Mg1 S1 (space group P6_3mc, #186), ε_[1-100] = -1%, uniaxial
functional: PBEsol+D3
calculated lowest direct bandgap: 3.463 eV

Al1 As3 Ga2 (space group P3m1, #156)
functional: PBE0@PBE
calculated lowest direct bandgap: 2.201 eV